Calculated properties

[r2SCAN] Hf2K5F13 (space group C2/m): binding energy per atom relative to free atoms (SOC included) = 5.03 eV/atom
[r2SCAN] Ir2RhNi3 (space group Fddd): binding energy per atom relative to free atoms (SOC included) = 5.31 eV/atom
[r2SCAN] Ta2O14S3 (space group Pna2_1): binding energy per atom relative to free atoms (SOC included) = 5.25 eV/atom
[r2SCAN] CaSc2HfO6 (space group R3): binding energy per atom relative to free atoms (SOC included) = 7.02 eV/atom